compound & space group & system & functional & remark & result \\
\hline
L12 CrPt3 & Pm-3m & Pd substituting for Cr, 25% Pd & r²SCAN & - & density of states within about 0.4 eV of the Fermi level 1.172 states/eV per atom; spin polarisation near the Fermi level 36.64 %; net spin moment of the cell 9.07 μB; largest spin moment on one atom 3.192 μB \\
tetragonal AuZr8 (100) surface & I4/mmm & 14.3 Å film & GGA-PBEsol & - & surface energy 1.91 J/m² \\
orthorhombic Sn2BaO3 (001) surface & Imma & 15.4 Å film & r²SCAN & - & electron affinity 3.22 eV \\
hexagonal BeNaP (11-20) surface & P6_3/mmc & 3.7 Å film & SOGGA & - & calculated smallest direct gap 2.026 eV \\
trigonal FePdTe2 & P-3m1 & copper atom occupying a palladium lattice site (Cu_Pd), 1 in 9 & GGA-PBEsol & doubtful & substitution energy 0.50 eV \\
trigonal Al3GaIn2As6 & P31m & neutral aluminum antisite on the arsenic site (Al_As) (next to 1 Al, 1 Ga and 2 In), 36-atom cell & HSE & - & calculated widest gap near the Fermi level 0.765 eV; calculated gap between filled and empty levels 0.000 eV \\
cubic HgEu (110) surface & Pm-3m & 8.1 Å film & GGA-PBEsol & - & work function 2.99 eV \\
tetragonal Al5CoTaTi3 & P4mm & - & EAM (force field) & doubtful: it relaxed to a cell whose proportions differ from the given one's by over 8% & volume 16.7 Å³ per atom \\
tetragonal InPd5Ge & P4/mmm & silver atom occupying a palladium lattice site (Ag_Pd) (12-fold site), 1 in 20 & HSE & - & substitution energy 0.44 eV \\
HfTaV2S8 & P2/m & - & HSE06+D3(BJ) & - & magnetic moment 0.25 μB per atom \\
YPt2B2C & I4/mmm & - & PET-OMat-S (machine-learned potential) & - & bulk modulus 205 GPa \\
SrMgPdGe2 & I-4m2 & (100) surface, 8.6 Å film & HSE & doubtful: it includes the strain energy of another functional's geometry & surface energy 0.99 J/m² \\
CdSnO3 & Pnma & (100) surface, 8.4 Å film & HSE & - & mean distance to the nearest neighbour 2.048 Å; distance between the film's outermost nuclei 7.676 Å; shortest distance between two atoms 1.963 Å \\
Al6NAsSb4 & C2 & Se substituting for Sb (site 1 of 4), 1 in 16 & GGA-PBEsol & - & density of states within about 0.4 eV of the Fermi level 0.123 states/eV per atom \\
Ba2Cu6P3 & P-62m & (10-10) surface, 20.0 Å film & HSE & doubtful: the cells may differ in a second way, such as a distortion that only some of them made, so their differences needn't come from the stated change & density of states within about 0.2 eV of the Fermi level 0.126 states/eV per atom \\
monoclinic In6ZnGeN8 & Pm & cadmium atom occupying an indium lattice site (Cd_In) (site 6 of 6), 1 in 12 & r²SCAN & - & lattice constant a 6.081 Å; lattice constant b 3.427 Å; lattice constant c 11.25 Å; mean distance from the doped site to its 4 nearest neighbours 2.214 Å; change in volume per atom 0.228 % \\
L12 Ni3Ge & Pm-3m & beryllium atom occupying a nickel lattice site (Be_Ni), 1 in 24 & GGA-PBEsol & - & density of states within about 0.4 eV of the Fermi level 0.496 states/eV per atom \\
Mn3Ga2Al & Cmmm & (100) surface, 7.6 Å film & DFT-LDA & - & calculated band gap 0.00 eV \\
rhombohedral Zn7S4Te3 & R3m & neutral copper interstitial (Cu_i), 42-atom cell, from the pure elements & HSE & doubtful: it includes the strain energy of another functional's geometry & formation energy 2.42 eV \\
TlF & - & (010) film, about 9 Å thick, with Cs for the outermost Tl & GGA-PBEsol & - & mean distance to the nearest neighbour 2.575 Å; height between the outermost atoms 7.089 Å; distance from a replaced site to the nearest atom of the rest of the film 2.754 Å \\
Al2Cu2Ni & - & (0001)-cut slab, about 10 Å thick (on the ordered crystal's own axes), with Mn for the outermost Al & r²SCAN & - & work function 4.27 eV \\
tetragonal SrRbSb (100) surface & P4/nmm & 11.2 Å film & HSE & - & electron affinity 1.96 eV \\
monoclinic Pd5Se (100) surface & C2/m & 15.4 Å film & DFT-LDA & - & work function 5.28 eV \\
trigonal In6Au7Sb2 & P-3m1 & - & GGA-PBEsol & - & density of states within about 0.4 eV of the Fermi level 0.387 states/eV per atom \\
monoclinic SnVHf2S8 & P2/m & - & rVV10 & - & density of states within about 0.4 eV of the Fermi level 0.327 states/eV per atom; spin polarisation near the Fermi level 72.03 %; largest spin moment on one atom 1.028 μB \\
orthorhombic Cu2Ti (100) surface & Cmcm & 15.7 Å film & WC & - & work function 4.77 eV \\
delafossite CuYO2 & R-3m & rhodium atom occupying a copper lattice site (Rh_Cu), 1 in 7 & PET-OMat-S (machine-learned potential) & - & substitution energy 2.20 eV \\
cubic PdIrTi6 & Pm-3 & copper atom occupying an iridium lattice site (Cu_Ir), 1 in 4 & r²SCAN & - & density of states within about 0.4 eV of the Fermi level 1.255 states/eV per atom \\
orthorhombic AlPt3Mg2 & Cmmm & cadmium atom occupying a magnesium lattice site (Cd_Mg) (site 3 of 3), 1 in 12 & r²SCAN & - & substitution energy 0.93 eV \\
tetragonal Pd2Nb (110) surface & I4/mmm & 4.7 Å film & HSEsol & - & work function 4.68 eV \\
rhombohedral Pt3Ca4 (10-11) surface & R-3m & 8.3 Å film & r²SCAN & - & surface energy 0.90 J/m² \\
MgCd3HgTe5 & Cm & (010) surface, 4.6 Å film & r²SCAN & - & electron affinity 3.33 eV \\